{"formula": "diamond cubic Si", "sg": "Fd-3m", "case": "Ta on Si's site, neutral, 1 unpaired electron, 1e20 defects/cm³", "xc": "HSE06 (partly with r2SCAN force constants) + T-matrix and Boltzmann transport", "remark": "the same calculation in r2SCAN missed its lab check; leaves out scattering by the defect's spin or reorientation; rough, as its electronic state depends on the k-points", "average phonon-defect scattering rate at 1 THz [ns⁻¹]": 1.8, "average phonon-defect scattering rate at 1.5 THz [ns⁻¹]": 25, "average phonon-defect scattering rate at 2 THz [ns⁻¹]": 770, "average phonon-defect scattering rate at 3 THz [ns⁻¹]": 130, "average phonon-defect scattering rate at 4 THz [ns⁻¹]": 190, "average phonon-defect scattering rate at 6 THz [ns⁻¹]": 120}
{"formula": "3C-SiC", "sg": "F-43m", "case": "Mn on C's site, charge +2, 3 unpaired electrons, Mn relaxed off the site, like an interstitial beside a vacancy, no free-carrier scattering, 1e20 defects/cm³", "xc": "PBEsol (partly with r2SCAN force constants) + T-matrix and Boltzmann transport", "remark": "the same calculation in r2SCAN missed its lab check on dopants that give free carriers; the defect's scattering is probably a little low; leaves out scattering by the defect's spin or reorientation; from a small supercell, whose images affect the defect strongly", "average phonon-defect scattering rate at 2 THz [ns⁻¹]": 1.4, "average phonon-defect scattering rate at 3 THz [ns⁻¹]": 27, "average phonon-defect scattering rate at 4 THz [ns⁻¹]": 170, "average phonon-defect scattering rate at 6 THz [ns⁻¹]": 180, "average phonon-defect scattering rate at 8 THz [ns⁻¹]": 210, "average phonon-defect scattering rate at 12 THz [ns⁻¹]": 190}
{"formula": "wurtzite AlN", "sg": "P63mc, #186", "case": "O interstitial, q = +1, 1 unpaired spin, defect density 1e20 cm⁻³, without phonon-carrier scattering", "xc": "HSE06 (partly with r2SCAN force constants) + T-matrix and Boltzmann transport", "remark": "the same calculation in r2SCAN missed its lab check on dopants that give free carriers; the defect's scattering is probably a little low; leaves out scattering by the defect's spin or reorientation", "average phonon-defect scattering rate at 2 THz [ns⁻¹]": 0.33, "average phonon-defect scattering rate at 3 THz [ns⁻¹]": 2.2, "average phonon-defect scattering rate at 4 THz [ns⁻¹]": 11, "average phonon-defect scattering rate at 6 THz [ns⁻¹]": 180, "average phonon-defect scattering rate at 8 THz [ns⁻¹]": 120, "average phonon-defect scattering rate at 12 THz [ns⁻¹]": 68}
{"formula": "α-Ga2O3", "sg": "R-3c", "case": "Sn on Ga's site, charge +1, no free-carrier scattering, 1e20 defects/cm³", "xc": "HSE06 (partly with r2SCAN force constants) + T-matrix and Boltzmann transport", "remark": "the same calculation in r2SCAN missed its lab check on dopants that give free carriers; the defect's scattering is probably a little low", "average phonon-defect scattering rate at 1.5 THz [ns⁻¹]": 0.28, "average phonon-defect scattering rate at 2 THz [ns⁻¹]": 1.0, "average phonon-defect scattering rate at 3 THz [ns⁻¹]": 8.8, "average phonon-defect scattering rate at 4 THz [ns⁻¹]": 35, "average phonon-defect scattering rate at 6 THz [ns⁻¹]": 24, "average phonon-defect scattering rate at 8 THz [ns⁻¹]": 59}
{"formula": "MgO", "sg": "Fm-3m, #225", "case": "Fe incorporated on the Mg sublattice, defect conc. 1E20/cm3, q = +1, 5 unpaired e⁻, excl. free-carrier scattering", "xc": "HSE06 (partly with r2SCAN force constants) + T-matrix and Boltzmann transport", "remark": "the same calculation in r2SCAN missed its lab check on dopants that give free carriers; the defect's scattering is probably a little low; leaves out scattering by the defect's spin or reorientation", "average phonon-defect scattering rate at 2 THz [ns⁻¹]": 0.16, "average phonon-defect scattering rate at 3 THz [ns⁻¹]": 0.93, "average phonon-defect scattering rate at 4 THz [ns⁻¹]": 4.6, "average phonon-defect scattering rate at 6 THz [ns⁻¹]": 120, "average phonon-defect scattering rate at 8 THz [ns⁻¹]": 55, "average phonon-defect scattering rate at 12 THz [ns⁻¹]": 85}
{"formula": "wurtzite GaN", "case": "Fe incorporated on the Ga sublattice, neutral defect with 5 unpaired electrons, concentration 1 × 10²⁰ cm⁻³", "xc": "r2SCAN + T-matrix and Boltzmann transport", "remark": "this method missed its lab check; leaves out scattering by the defect's spin or reorientation", "average phonon-defect scattering rate at 1 THz [ns⁻¹]": 0.013, "average phonon-defect scattering rate at 1.5 THz [ns⁻¹]": 0.064, "average phonon-defect scattering rate at 2 THz [ns⁻¹]": 0.19, "average phonon-defect scattering rate at 3 THz [ns⁻¹]": 0.85, "average phonon-defect scattering rate at 4 THz [ns⁻¹]": 2.5, "average phonon-defect scattering rate at 6 THz [ns⁻¹]": 6.4}
{"formula": "diamond (C)", "case": "substitutional Mo, q = -1, 1 unpaired spin, defect density 1e20 cm⁻³, without phonon-carrier scattering", "xc": "HSE06 (partly with r2SCAN force constants) + T-matrix and Boltzmann transport", "remark": "the same calculation in r2SCAN missed its lab check on dopants that give free carriers; leaves out scattering by the defect's spin or reorientation; rough, as its electronic state depends on the k-points; the force constants are rough", "average phonon-defect scattering rate at 4 THz [ns⁻¹]": 11, "average phonon-defect scattering rate at 6 THz [ns⁻¹]": 620, "average phonon-defect scattering rate at 8 THz [ns⁻¹]": 49, "average phonon-defect scattering rate at 12 THz [ns⁻¹]": 70, "average phonon-defect scattering rate at 16 THz [ns⁻¹]": 170, "average phonon-defect scattering rate at 24 THz [ns⁻¹]": 130}
{"formula": "c-BN", "case": "In incorporated on the B sublattice, 1 × 10²⁰ neutral defects per cubic centimeter", "xc": "r2SCAN + T-matrix and Boltzmann transport", "remark": "this method missed its lab check", "average phonon-defect scattering rate at 3 THz [ns⁻¹]": 3.8, "average phonon-defect scattering rate at 4 THz [ns⁻¹]": 33, "average phonon-defect scattering rate at 6 THz [ns⁻¹]": 500, "average phonon-defect scattering rate at 8 THz [ns⁻¹]": 82, "average phonon-defect scattering rate at 12 THz [ns⁻¹]": 73, "average phonon-defect scattering rate at 16 THz [ns⁻¹]": 110}